DFT results

Crystal, Symmetry, System, Functional, Remark, Highest thermodynamically stable charge state [e]
MgO, Fm-3m, B on Mg's site next to Ga on Mg's site, HSE06, shallow levels aren't counted, 2